Calculated properties

HfZrTi2Si8 (Pmm2), Sc substituting for Zr, 1 in 4; hybrid DFT (HSE06); density of states within about 0.4 eV of the Fermi level 0.192 states/eV per atom